Computed values

When the aqueous cleavage of the Ge-H bond of GeH(GeH3)2-H (a cluster model of germanium) by F⁻ (1 further explicit water, etchant at 1 mol/L, direct path with no adduct) is calculated with LC-ωPBE-D3(BJ)/SMD//B3LYP-D4 (remark: this method missed its lab check; with so few waters the separated reactants lie too high, so the etchant seems too reactive), the Gibbs energy of the reactant complex relative to the separated reactants (25 °C) is 25.7 kJ/mol, the Gibbs energy of the transition state relative to the separated reactants (Ge-F forms, Ge-H breaks and H transfer, 25 °C) is 159.0 kJ/mol and the Gibbs energy of the product complex relative to the separated reactants (25 °C) is 41.1 kJ/mol. We ran r2SCAN meta-GGA on Mn at the Σ13 (320)[001] symmetric tilt grain boundary in fcc Cu (one solute atom per 0.69 nm²) (remark: not checked against measurements) and found that its free-surface segregation energy from a substitutional site in bulk Cu (negative if bound) (solute at its most stable site on either fracture surface) is -0.24 eV. We ran LAK on r²SCAN geometries on an O atom (of a hydroxyl; neighbours Ga at 1.84 Å (which has 4 O), Zn at 2.00 Å (5 O); H at 1.001 Å; 1.0 Å from the defect) at interstitial H (charge -1; as a hydroxyl; nearest metals Ga at 2.2 Å, In at 2.5 Å, Zn at 2.6 Å, Ga at 2.7 Å and Ga at 2.8 Å) in melt-quenched amorphous InGaZnO4 (quench rate 3 K/ps) (remark: such values missed their lab check; a learned potential made the glass; it may ionize in a larger cell; metals trap two of the electrons, and in HSE06 such forms are almost never as stable as charge +1; includes a lasting rearrangement of the glass) and found that its quadrupole coupling C_Q of ¹⁷O is 5.73 MHz and its field-gradient asymmetry η is 0.65. When the reaction [C5H7O2]* + MoCl5 → Cl* + [C5H7O2]MoCl4* at a full inhibitor layer of acetylacetone (enol) (bound by Hacac → C5H7O2* + ½ H2; 2.5 per nm²) on bare (0001) face of ruthenium (1.57 nm² periodic slab, gas held at 10 Pa) is calculated with transition-state theory on optB88-vdW//r²SCAN+rVV10 (remark: not checked against measurements; from a constrained structure, not a true saddle; the top may be a constrained point on the way into the layer; with estimated vibrations), the log10 of the reverse rate constant in s⁻¹ (400 °C) is 5.7. We ran B2GP-PLYP-D3(BJ)//ωB97X-D3(BJ) on gaseous Ti(allyl)Cl3 (name: (allyl)trichlorotitanium) (remark: not checked against measurements) and found that its vertical ionization energy is 9.12 eV, its adiabatic ionization energy (the cation is rearranged) is 8.90 eV, its vertical electron affinity is 1.76 eV, its adiabatic electron affinity is 2.21 eV and its anion vertical detachment energy is 2.54 eV. When a two-atom system of uncharged Zr and Mo in free space (lowest unrestricted SCF solution located) is calculated with scalar-relativistic ωB97M-V (remark: unlike r2SCAN's), the net number of unpaired spins (0.4 Å apart) is 2. We ran PBEsol on HSE06 geometries on interstitial H in alpha-quartz SiO2 (P3221) (charge 0, spin 1/2, about C2 symmetry, nucleus: O with 2 Si at 1.61 Å, 2.31 Å from the atom with the most spin, mean of 2 alike) (remark: this charge is never the stable one) and found that its isotropic ¹⁷O hyperfine coupling a is -32.3 MHz, its axial ¹⁷O hyperfine coupling b (A∥ = a + 2b) is -4.73 MHz, its quadrupole coupling eQVzz/h of ¹⁷O is -5.23 MHz and its net spin on the atom (in its Voronoi cell) is 0.029 electrons. We ran rev-vdW-DF2 on the band of the symmetric Si-H stretch of SiH2 bonded to Si (one mode per cell) at the reacting site after the step Si2H6(g) → Si2H5* + H* (at the two atoms of one dimer (bare Si and bare Ge)) on clean, 2×1-reconstructed (001) face of silicon (2.4 nm² supercell) (remark: not checked against measurements; the product may have lower forms) and found that its infrared intensity (per cell, field normal to the surface) is 8.0 km/mol. We ran rev-vdW-DF2 on the Rh(111) slab with a single W-for-Rh substitution at 4.3 Å depth (remark: this method missed its lab check on pure metals) and found that its substitution energy (W taken from solid W, Rh returned to solid Rh) is -1.11 eV. We ran rev-vdW-DF2//PBE0-D3(BJ) on the gas-phase reaction Mo((CH3)3CN)2Cl2 → Mo((CH3)3CN)Cl2 + (CH3)3CN (remark: not checked against measurements; a species has a lower, rearranged form) and found that its reaction enthalpy at 298 K is 479.3 kJ/mol. When (diisopropylamino)silane adsorbed on amorphous Si3N4, surface groups: 4.3 NH2/nm² + 4.3 NH/nm² (1.16 nm² surface unit cell) is calculated with r²SCAN+rVV10 (remark: one patch of a glass that a learned potential made; the slab has a lower form), the change in the cell's dipole moment on adsorption (positive if its positive end points outward) is 0.04 e Å, the zero-point correction to the adsorption energy is 0.03 eV and the harmonic entropy of adsorption (250 °C, 1 bar) is -185 J/(mol K). When nitrogen vacancy near the SiO2/GaN(1-100) interface (depth 1.8 Å in GaN from interface 2, 4 Ga nearest neighbours) is calculated with TASK (remark: one site in one model; a metastable level in HSE06; the same calculation in HSE06 missed its lab check), the transition level above valence band of GaN (0/-1) is 2.68 eV.